Within ωB97M-V/SMD//B3LYP-D4, the first transition state in the aqueous cleavage of the Si-C bond of Si(OH)3-CH(SiH3)2 (a cluster model of SiC or SiCO) by OH⁻ (3 further explicit waters, etchant at 1 mol/L, associative path; at this point: Si-O forms) is found to have a Si-C Wiberg bond order (bond to the leaving group) of 0.72, an intrinsic atomic orbital charge on the central Si of 1.79 e, an intrinsic atomic orbital charge on the leaving C of -1.29 e and a Si-O Wiberg bond order (forming bond) of 0.19.

the first intermediate in the aqueous cleavage of the Si-C bond of Si(CH2SiH3)2(OH)-CH2SiH3 (a cluster model of SiC or SiCO) by HF (3 further explicit waters, etchant at 1 mol/L, dissociative path; at this point: with the bond whole) was studied in ωB97M-V/SMD//B3LYP-D4, where its Si-C Wiberg bond order (bond to the leaving group) equals 0.16, its intrinsic atomic orbital charge on the central Si equals 1.69 e and its intrinsic atomic orbital charge on the leaving C equals -0.92 e.

the first transition state in the aqueous cleavage of the Si-C bond of Si(OH)2F-CH3 (a cluster model of a low-k organosilicate) by OH⁻ (3 further explicit waters, etchant at 1 mol/L, associative path; at this point: Si-O forms and H transfer) was studied in ωB97M-V/SMD//B3LYP-D4, where its Si-C Wiberg bond order (bond to the leaving group) equals 0.78, its intrinsic atomic orbital charge on the central Si equals 1.86 e, its intrinsic atomic orbital charge on the leaving C equals -0.94 e and its Si-O Wiberg bond order (forming bond) equals 0.17.

the second transition state in the aqueous cleavage of the Si-C bond of Si(OH)3-CH3 (a cluster model of a low-k organosilicate) by water (helped by NH3) (3 further explicit waters, etchant at 1 mol/L, associative path; at this point: Si-C breaks and H transfer) was studied in ωB97M-V/SMD//B3LYP-D4, where its Si-C Wiberg bond order (bond to the leaving group) equals 0.19, its intrinsic atomic orbital charge on the central Si equals 1.89 e and its intrinsic atomic orbital charge on the leaving C equals -1.05 e.

Within ωB97M-V/SMD//B3LYP-D4, the second transition state in the aqueous cleavage of the Si-C bond of Si(OH)F2-CH2SiH3 (a cluster model of SiC or SiCO) by acid hydrolysis with H3O⁺ (3 further explicit waters, etchant at 1 mol/L, associative path; at this point: Si-C breaks and 3 H transfers) is found to have a Si-C Wiberg bond order (bond to the leaving group) of 0.49, an intrinsic atomic orbital charge on the central Si of 1.92 e and an intrinsic atomic orbital charge on the leaving C of -1.09 e.

the third transition state in the aqueous cleavage of the Si-C bond of SiF3-CH3 (a cluster model of a low-k organosilicate) by F⁻ with NH4⁺ (3 further explicit waters, etchant at 1 mol/L, its parts already together, associative path; at this point: Si-C breaks and H transfer) was studied in ωB97M-V/SMD//B3LYP-D4, where its Si-C Wiberg bond order (bond to the leaving group) equals 0.38, its intrinsic atomic orbital charge on the central Si equals 1.97 e and its intrinsic atomic orbital charge on the leaving C equals -0.91 e.

the first intermediate in the aqueous cleavage of the Si-C bond of Si(OH)F2-CH3 (a cluster model of a low-k organosilicate) by HF2⁻ (3 further explicit waters, etchant at 1 mol/L, associative path; at this point: adduct) was studied in ωB97M-V/SMD//B3LYP-D4, where its Si-C Wiberg bond order (bond to the leaving group) equals 0.78, its intrinsic atomic orbital charge on the central Si equals 1.90 e and its intrinsic atomic orbital charge on the leaving C equals -0.93 e.

Within ωB97M-V/SMD//B3LYP-D4, the second transition state in the aqueous cleavage of the Si-C bond of SiF-CH2 at a corner of the cage Si4(CH2)6, whose other corners bear H (a cluster model of SiC) by HF2⁻ (3 further explicit waters, etchant at 1 mol/L, associative path; at this point: Si-C breaks and H transfer) is found to have a Si-C Wiberg bond order (bond to the leaving group) of 0.28, an intrinsic atomic orbital charge on the central Si of 1.73 e and an intrinsic atomic orbital charge on the leaving C of -1.16 e.

the second transition state in the aqueous cleavage of the Si-C bond of Si(OH)3-CH2SiH3 (a cluster model of SiC or SiCO) by water (helped by ethylenediamine) (3 further explicit waters, etchant at 1 mol/L, associative path; at this point: Si-C breaks and H transfer) was studied in ωB97M-V/SMD//B3LYP-D4, where its Si-C Wiberg bond order (bond to the leaving group) equals 0.17, its intrinsic atomic orbital charge on the central Si equals 1.88 e and its intrinsic atomic orbital charge on the leaving C equals -1.25 e.

the intermediate in the aqueous oxidation of the Si-C bond of SiF3-CH3 (a cluster model of a low-k organosilicate) by HO2⁻ (3 further explicit waters, etchant at 1 mol/L, multistep oxidation; at this point: adduct) was studied in ωB97M-V/SMD//B3LYP-D4, where its Si-C Wiberg bond order (bond to the leaving group) equals 0.77, its intrinsic atomic orbital charge on the central Si equals 1.90 e, its intrinsic atomic orbital charge on the leaving C equals -0.94 e and its Si-O Wiberg bond order (new bond) equals 0.62.

Within ωB97M-V/SMD//B3LYP-D4, the first transition state in the aqueous cleavage of the Si-C bond of Si(OH)3-CH2SiH3 (a cluster model of SiC or SiCO) by two HF (3 further explicit waters, etchant at 1 mol/L, its parts already together, associative path; at this point: Si-F forms) is found to have a Si-C Wiberg bond order (bond to the leaving group) of 0.77, an intrinsic atomic orbital charge on the central Si of 1.82 e, an intrinsic atomic orbital charge on the leaving C of -1.12 e and a Si-F Wiberg bond order (forming bond) of 0.20.

aqueous Si(OH)F2-CH3 (before any attack on the bond shown by the dash) was studied in ωB97M-V/SMD//B3LYP-D4, where its Si-C Wiberg bond order (bond to the leaving group) equals 0.84, its intrinsic atomic orbital charge on the central Si equals 1.98 e, its intrinsic atomic orbital charge on the leaving C equals -0.96 e, its HOMO energy equals -12.235 eV and its LUMO energy (may be a diffuse state) equals 0.772 eV.

the first transition state in the aqueous cleavage of the Si-C bond of Si(OH)3-CH2SiH3 (a cluster model of SiC or SiCO) by acid hydrolysis with H3O⁺ (4 further explicit waters, etchant at 1 mol/L, direct path with no adduct; at this point: H transfer) was studied in ωB97M-V/SMD//B3LYP-D4, where its Si-C Wiberg bond order (bond to the leaving group) equals 0.54, its intrinsic atomic orbital charge on the central Si equals 1.92 e and its intrinsic atomic orbital charge on the leaving C equals -1.14 e.

the second transition state in the aqueous cleavage of the Si-C bond of Si(OH)3-C≡CH (a cluster model of a low-k film, as made or after a plasma) by HF (3 further explicit waters, etchant at 1 mol/L, associative path; at this point: Si-C breaks and 2 H transfers) was studied in ωB97M-V/SMD//B3LYP-D4, where its Si-C Wiberg bond order (bond to the leaving group) equals 0.18, its intrinsic atomic orbital charge on the central Si equals 1.95 e and its intrinsic atomic orbital charge on the leaving C equals -0.58 e.

the third transition state in the aqueous cleavage of the Si-C bond of SiF3-CH3 (a cluster model of a low-k organosilicate) by HF2⁻ (3 further explicit waters, etchant at 1 mol/L, associative path; at this point: Si-C breaks and 2 H transfers) was studied in ωB97M-V/SMD//B3LYP-D4, where its Si-C Wiberg bond order (bond to the leaving group) equals 0.39, its intrinsic atomic orbital charge on the central Si equals 1.97 e and its intrinsic atomic orbital charge on the leaving C equals -0.95 e.

TS2 of the aqueous Si(NH2)3-CH2SiH3 + H2O reaction (Si–C cleavage, cluster model of SiCN) (3 further explicit waters, in pure water, associative path; at this point: Si-O forms and 2 H transfers) was studied in ωB97M-V/SMD//B3LYP-D4, where its Si-C Wiberg bond order (bond to the leaving group) equals 0.75, its intrinsic atomic orbital charge on the central Si equals 1.66 e, its intrinsic atomic orbital charge on the leaving C equals -1.08 e and its Si-O Wiberg bond order (forming bond) equals 0.14.

Within ωB97M-V/SMD//B3LYP-D4, the first transition state in the aqueous cleavage of the Si-C bond of Si(CH2SiH3)2F-CH2SiH3 (a cluster model of SiC or SiCO) by F⁻ (3 further explicit waters, etchant at 1 mol/L, associative path; at this point: Si-F forms) is found to have a Si-C Wiberg bond order (bond to the leaving group) of 0.82, an intrinsic atomic orbital charge on the central Si of 1.59 e, an intrinsic atomic orbital charge on the leaving C of -1.08 e and a Si-F Wiberg bond order (forming bond) of 0.15.

Within ωB97M-V/SMD//B3LYP-D4, the transition state in the aqueous cleavage of the Si-C bond of Si(OSiH3)3-CH3 (a cluster model of a low-k organosilicate) by HF (3 further explicit waters, etchant at 1 mol/L, direct path with no adduct; at this point: Si-F forms, Si-C breaks and 4 H transfers) is found to have a Si-C Wiberg bond order (bond to the leaving group) of 0.46, an intrinsic atomic orbital charge on the central Si of 1.85 e, an intrinsic atomic orbital charge on the leaving C of -0.87 e and a Si-F Wiberg bond order (forming bond) of 0.46.

Within ωB97M-V/SMD//B3LYP-D4, the first transition state in the aqueous cleavage of the Si-C bond of Si(OH)3-CH(SiH3)2 (a cluster model of SiC or SiCO) by acid hydrolysis with H3O⁺ (3 further explicit waters, etchant at 1 mol/L, dissociative path; at this point: H transfer) is found to have a Si-C Wiberg bond order (bond to the leaving group) of 0.52, an intrinsic atomic orbital charge on the central Si of 1.89 e and an intrinsic atomic orbital charge on the leaving C of -1.29 e.

Within ωB97M-V/SMD//B3LYP-D4, the second transition state in the aqueous cleavage of the Si-C bond of Si(OH)3-CH(SiH3)2 (a cluster model of SiC or SiCO) by HF2⁻ (3 further explicit waters, etchant at 1 mol/L, associative path; at this point: Si-C breaks and H transfer) is found to have a Si-C Wiberg bond order (bond to the leaving group) of 0.13, an intrinsic atomic orbital charge on the central Si of 1.95 e and an intrinsic atomic orbital charge on the leaving C of -1.38 e.

Within ωB97M-V/SMD//B3LYP-D4, the first transition state in the aqueous cleavage of the Si-C bond of Si(CH2SiH3)F2-CH2SiH3 (a cluster model of SiC or SiCO) by F⁻ (3 further explicit waters, etchant at 1 mol/L, associative path; at this point: Si-F forms) is found to have a Si-C Wiberg bond order (bond to the leaving group) of 0.81, an intrinsic atomic orbital charge on the central Si of 1.80 e, an intrinsic atomic orbital charge on the leaving C of -1.12 e and a Si-F Wiberg bond order (forming bond) of 0.12.

the second transition state in the aqueous cleavage of the Si-C bond of SiF3-CH(SiH3)2 (a cluster model of SiC or SiCO) by acid hydrolysis with H3O⁺ (3 further explicit waters, etchant at 1 mol/L, associative path; at this point: Si-O forms, Si-C breaks and H transfer) was studied in ωB97M-V/SMD//B3LYP-D4, where its Si-C Wiberg bond order (bond to the leaving group) equals 0.51, its intrinsic atomic orbital charge on the central Si equals 1.96 e and its intrinsic atomic orbital charge on the leaving C equals -1.24 e.

the intermediate in the aqueous cleavage of the Si-C bond of Si(CH2SiH3)2(OH)-CH2SiH3 (a cluster model of SiC or SiCO) by HF2⁻ (3 further explicit waters, etchant at 1 mol/L, associative path; at this point: adduct) was studied in ωB97M-V/SMD//B3LYP-D4, where its Si-C Wiberg bond order (bond to the leaving group) equals 0.80, its intrinsic atomic orbital charge on the central Si equals 1.54 e, its intrinsic atomic orbital charge on the leaving C equals -1.07 e and its Si-F Wiberg bond order (new bond) equals 0.33.

the third transition state in the aqueous cleavage of the Si-C bond of SiF3-CH2SiH3 (a cluster model of SiC or SiCO) by HF2⁻ (3 further explicit waters, etchant at 1 mol/L, associative path; at this point: Si-C breaks and 3 H transfers) was studied in ωB97M-V/SMD//B3LYP-D4, where its Si-C Wiberg bond order (bond to the leaving group) equals 0.36, its intrinsic atomic orbital charge on the central Si equals 1.99 e and its intrinsic atomic orbital charge on the leaving C equals -1.14 e.

Within ωB97M-V/SMD//B3LYP-D4, aqueous Si(OSiH3)(OH)2-CH3 (before any attack on the bond shown by the dash) is found to have a Si-C Wiberg bond order (bond to the leaving group) of 0.80, an intrinsic atomic orbital charge on the central Si of 1.86 e, an intrinsic atomic orbital charge on the leaving C of -0.94 e, a HOMO energy of -10.980 eV and a LUMO energy (may be a diffuse state) of 0.730 eV.

Within ωB97M-V/SMD//B3LYP-D4, the intermediate in the aqueous cleavage of the Si-C bond of Si(OH)3-CH3 (a cluster model of a low-k organosilicate) by water (helped by NH3) (3 further explicit waters, etchant at 1 mol/L, associative path; at this point: adduct) is found to have a Si-C Wiberg bond order (bond to the leaving group) of 0.76, an intrinsic atomic orbital charge on the central Si of 1.77 e and an intrinsic atomic orbital charge on the leaving C of -0.92 e.

the second transition state in the aqueous cleavage of the Si-C bond of SiF3-CH(SiH3)2 (a cluster model of SiC or SiCO) by F⁻ (3 further explicit waters, etchant at 1 mol/L, associative path; at this point: Si-C breaks and H transfer) was studied in ωB97M-V/SMD//B3LYP-D4, where its Si-C Wiberg bond order (bond to the leaving group) equals 0.22, its intrinsic atomic orbital charge on the central Si equals 2.00 e and its intrinsic atomic orbital charge on the leaving C equals -1.32 e.

Within ωB97M-V/SMD//B3LYP-D4, the intermediate in the aqueous cleavage of the Si-C bond of Si(OH)F2-CH2SiH3 (a cluster model of SiC or SiCO) by HF (3 further explicit waters, etchant at 1 mol/L, associative path; at this point: adduct) is found to have a Si-C Wiberg bond order (bond to the leaving group) of 0.76, an intrinsic atomic orbital charge on the central Si of 1.94 e and an intrinsic atomic orbital charge on the leaving C of -1.14 e.

the first transition state in the aqueous cleavage of the Si-C bond of Si(NH2)3-CH2SiH3 (a cluster model of SiCN) by F⁻ (3 further explicit waters, etchant at 1 mol/L, associative path; at this point: Si-F forms) was studied in ωB97M-V/SMD//B3LYP-D4, where its Si-C Wiberg bond order (bond to the leaving group) equals 0.73, its intrinsic atomic orbital charge on the central Si equals 1.66 e, its intrinsic atomic orbital charge on the leaving C equals -1.11 e and its Si-F Wiberg bond order (forming bond) equals 0.18.

Within ωB97M-V/SMD//B3LYP-D4, the intermediate in the aqueous cleavage of the Si-C bond of Si(OH)F2-CH2SiH3 (a cluster model of SiC or SiCO) by OH⁻ (3 further explicit waters, etchant at 1 mol/L, associative path; at this point: adduct) is found to have a Si-C Wiberg bond order (bond to the leaving group) of 0.73, an intrinsic atomic orbital charge on the central Si of 1.86 e and an intrinsic atomic orbital charge on the leaving C of -1.12 e.

the first transition state in the aqueous cleavage of the Si-C bond of Si(OSiH3)3-CH3 (a cluster model of a low-k organosilicate) by F⁻ (3 further explicit waters, etchant at 1 mol/L, associative path; at this point: Si-F forms) was studied in ωB97M-V/SMD//B3LYP-D4, where its Si-C Wiberg bond order (bond to the leaving group) equals 0.81, its intrinsic atomic orbital charge on the central Si equals 1.79 e, its intrinsic atomic orbital charge on the leaving C equals -0.91 e and its Si-F Wiberg bond order (forming bond) equals 0.19.

the second intermediate in the aqueous cleavage of the Si-C bond of SiF3-CH2SiH3 (a cluster model of SiC or SiCO) by F⁻ (3 further explicit waters, etchant at 1 mol/L, associative path; at this point: adduct) was studied in ωB97M-V/SMD//B3LYP-D4, where its Si-C Wiberg bond order (bond to the leaving group) equals 0.69, its intrinsic atomic orbital charge on the central Si equals 1.90 e, its intrinsic atomic orbital charge on the leaving C equals -1.11 e and its Si-O Wiberg bond order (new bond) equals 0.33.